Crystal & System & Method & Remark & Result \\
\hline
am-InGaZnO$_{4}$ & O atom (bonded to 3 In and 1 Zn; 2.52 Å from the defect) at interstitial H (charge -1; as H on metal; nearest metals In at 1.8 Å, In at 2.0 Å, Ga at 2.7 Å, Zn at 2.7 Å and Zn at 3.0 Å) & DFT (r2SCAN) & such values missed their lab check; a learned potential made the glass; usually not the lowest form at this charge; includes a lasting rearrangement of the glass & ¹⁷O quadrupole coupling C_Q (eQV_zz/h) -2.51 MHz; electric-field-gradient (EFG) asymmetry η 0.87 \\
amorphous In-Ga mixed oxide with a molar In-to-Ga ratio of 2:1 & O atom (bonded to 2 In and 1 Ga; 2.84 Å from the defect) at an O vacancy (charge +2; the missing O was bonded to 3 In and 1 Ga; nearest metals Ga at 2.1 Å, In at 2.4 Å, In at 2.6 Å, Ga at 3.2 Å and In at 3.3 Å) & HSE06 on r²SCAN geometries & such values missed their lab check; a learned potential made the glass & ¹⁷O quadrupole coupling C_Q (eQV_zz/h) 5.46 MHz \\
amorphous phase of In-Ga-Zn-O with 3:1:2 cation stoichiometry & O atom (bonded to 3 In and 1 Zn; 2.62 Å from the defect) at an O vacancy (charge +2; the missing O was bonded to 2 In and 2 Zn; nearest metals Zn at 2.1 Å, In at 2.4 Å, In at 2.5 Å, Zn at 2.5 Å and In at 3.2 Å) & LAK on r²SCAN geometries & such values missed their lab check; a learned potential made the glass & ¹⁷O quadrupole coupling C_Q (eQV_zz/h) -3.50 MHz \\
amorphous phase of In-Ga-Zn-O with 10:1:1 cation stoichiometry & O atom (bonded to 3 In; 3.24 Å from the defect) at interstitial H (charge +1; as a hydroxyl; nearest metals In at 2.6 Å, In at 2.7 Å, In at 2.8 Å, Ga at 3.0 Å and In at 3.2 Å) & LAK on r²SCAN geometries & such values missed their lab check; a learned potential made the glass & ¹⁷O quadrupole coupling C_Q (eQV_zz/h) 5.80 MHz \\
am-Ga$_{2}$O$_{3}$ & O atom (bonded to 3 Ga; 3.76 Å from the defect) at interstitial H (charge -1; as H on metal; nearest metals Ga at 1.5 Å, Ga at 1.9 Å, Ga at 2.9 Å, Ga at 3.2 Å and Ga at 3.3 Å) & HSE06 on r²SCAN geometries & such values missed their lab check; a learned potential made the glass; usually not the lowest form at this charge & ¹⁷O quadrupole coupling C_Q (eQV_zz/h) 6.48 MHz \\